Simulation summary

Fe3TlSe3 (P63/m, #176) (spins ferromagnetic) was studied in LDA, where its computed band-gap energy equals 0.00 eV.

Within PBE, SnGe9Si6 (P3m1, #156) (+1% uniaxial strain along [0001], other dimensions held) is found to have a computed band-gap energy of 0.00 eV.